Calculated properties

Within r²SCAN with HSE06 band edges, a Sb substitutional on Cu (SbCu) in cuprite (dicopper oxide) (remark: a charge may not be stable) is found to have a lowest value of q among the stable charge states of -2 e.
A Ni substitutional on Hf (NiHf) in m-hafnium dioxide was studied in hybrid DFT (HSE06) (remark: a charge may not be stable; this method missed its lab check), where its lowest value of q among the stable charge states equals -3 e.
A Ti substitutional on W (TiW) in 2H-tungsten(IV) selenide was studied in DD-RSH-CAM (remark: this method missed its lab check), where its lowest value of q among the stable charge states equals -2 e.
Within DD-RSH-CAM, an interstitial Cu atom (Cu(i)) in beta-gallia (remark: a lower state may be missing; a further charge may be stable; this method missed its lab check) is found to have a lowest value of q among the stable charge states of 0.00 e.
An interstitial Ru atom (Ru(i)) in zinc-blende boron monophosphide in F-43m, #216 was studied in DD-RSH-CAM (remark: a lower state may be missing; this method missed its lab check), where its lowest value of q among the stable charge states equals -1 e.
Within DD-RSH-CAM, a W substitutional on Zr (WZr) in baddeleyite (zirconium oxide) (remark: a charge may not be stable) is found to have a lowest value of q among the stable charge states of -2 e.
An interstitial B atom (B(i)) in AlAs (aluminium arsenide) was studied in hybrid DFT (HSE06) (remark: a lower state may be missing; this method missed its lab check), where its lowest value of q among the stable charge states equals -1 e.
An interstitial Ru atom (Ru(i)) in Si (elemental silicon) was studied in hybrid DFT (HSE06) (remark: a lower state may be missing; a charge may not be stable; this method missed its lab check), where its lowest value of q among the stable charge states equals -1 e.